Sc2V2C3 in C2/m was studied in DFT-r2SCAN, where its EFG V_zz (Sc) equals 2.04 ×10²¹ V/m², its EFG asymmetry (Sc) equals 0.16, its Sc NQCC (absolute value) equals 10.9 MHz, its highest pure quadrupole resonance frequency of scandium equals 2.32 MHz, its EFG V_zz (V) equals -8.07 ×10²¹ V/m² and its EFG asymmetry (V) equals 0.55.
Sc5Se2 in C2/c was studied in DFT-r2SCAN, where its E_f equals -1.0 eV/atom.
Within DFT-r2SCAN, Sr3Y2Ge3O12 garnet is found to have an elastic constant C11 of 213 GPa, an elastic constant C12 of 63.6 GPa and an elastic constant C44 of 46.8 GPa.
Within DFT-r2SCAN, VRhAu intermetallic in No. 63 is found to have a vanadium 3d density of states at the Fermi energy per eV per vanadium atom of 0.94, a rhodium 4d density of states at the Fermi energy per eV per rhodium atom of 0.46 and a gold 5d density of states at the Fermi energy per eV per gold atom of 0.093.
Li3Pt2P (lithium platinum phosphide) in No. 141 was studied in DFT-r2SCAN, where its mean Li Bader volume equals 3.0 Å³, its mean Pt Bader volume equals 24.4 Å³ and its mean P Bader volume equals 18.1 Å³.
NaZn(BH4)3 in No. 14 was studied in r2SCAN shifted to the HSE06 gap, where its photon energy at which the direct absorption coefficient reaches 1 μm⁻¹ equals 7.44 eV, its calculated absorption onset energy minus bandgap equals 0.36 eV, its photon energy at which the direct absorption coefficient reaches 10 μm⁻¹ equals 7.76 eV, its direct optical absorption coefficient α at λ = 589 nm equals 0.00 per μm and its η_max of an ideal 0.5 μm thick solar cell (direct transitions only) equals 0.0 %.
Within DFT-r2SCAN, ErNiGa2 intermetallic in No. 63 is found to have a bulk modulus K of 107 GPa.
Within DFT-r2SCAN, Mg2Pd8In in C2/m is found to have a Re(ε) at 633 nm of -7.6 and an imaginary part of the dielectric function at 633 nm of 19.
tetragonal yttrium(III) phosphate was studied in DFT-r2SCAN, where its valence-band hole effective mass within the ab plane equals 2.3 m0 and its hole eff. mass (c direction) equals 8.3 m0.
Within DFT-r2SCAN, La2ScNiIr2Sn3 in Amm2 (remark: metallic, and in good metals electrons carry most of the heat) is found to have a Pugh's ratio B/G of 2.69, a longitudinal speed of sound of 4.02 km/s, a shear-wave speed c_s of 2.00 km/s, an average sound speed v_avg of 2.25 km/s, a Debye temperature of 241 K and a theoretical minimum κ_L of 0.58 W/(m K).
Within DFT-r2SCAN, In2CrZr2S6 (indium chromium zirconium sulfide) in No. 12 is found to have an average electron effective mass of 1.20 m0.
Within r2SCAN+rVV10, RbBaVS4 (rubidium barium vanadium sulfide) in No. 11 is found to have an EFG V_zz (Rb) of -1.51 ×10²¹ V/m², an EFG asymmetry (Rb) of 0.59, a Rb NQCC (absolute value) of 4.87 MHz, a highest pure quadrupole resonance frequency of rubidium of 2.57 MHz, an EFG V_zz (Ba) of -6.76 ×10²¹ V/m² and an EFG asymmetry (Ba) of 0.82.